We ran r2SCAN + T-matrix and Boltzmann transport on Sr_Si in 4H-silicon carbide (P6_3mc, no. 186) (polytype 4H, cubic (k) Si site, charge state -2, N_def = 1E20 cm^-3, direction-averaged, carrier scattering of phonons omitted) (remark: this method missed its lab check on dopants that give free carriers; the defect's scattering is probably a little low; may not be converged in the phonon mesh) and found that its κL (300 K, defect IFC perturbation only) is 172 W m⁻¹ K⁻¹.
We ran PBEsol (partly with r2SCAN force constants) + T-matrix and Boltzmann transport on Sn_As in zinc-blende indium arsenide (1×10²⁰ cm⁻³ of defects in the -1 charge state, neglecting phonon-carrier scattering) (remark: the same calculation in r2SCAN missed its lab check on dopants that give free carriers; the defect's scattering is probably a little low; the host's gap nearly or wholly closes in this functional) and found that its κL (300 K, defect IFC perturbation only) is 15.7 W m⁻¹ K⁻¹.